Calculated properties

F5GdRb2 (No. 62) by DFT-r2SCAN → n(Rb 4p) per atom summed over filled states 6.0, barycentre of the filled part of the Rb 4p band referenced to the valence band edge E_v -7.06 eV, n(Gd 5d) per atom summed over filled states 1.0, barycentre of the filled part of the Gd 5d band referenced to the valence band edge E_v -2.02 eV, n(Gd 4f) per atom summed over filled states 7.1, barycentre of the filled part of the Gd 4f band referenced to the valence band edge E_v -0.70 eV
Cu3F2O6Te2 (No. 12) by r2SCAN+rVV10 → size of the spin moment per copper atom with spin-orbit interaction included 0.64 μB
AgCu3F12Li4 (No. 204) by r2SCAN+U → real dielectric function ε_1(633 nm) 2.1, imaginary part of the dielectric function at 633 nm 0.37
Ga3MgSr2 (No. 69) by DFT-r2SCAN → electric field gradient V_zz at Mg 3.14 ×10²¹ V/m², (V_xx − V_yy)/V_zz at the Mg site 0.05, magnitude of the Mg quadrupole coupling constant 15.1 MHz, frequency of the uppermost Mg NQR line 4.53 MHz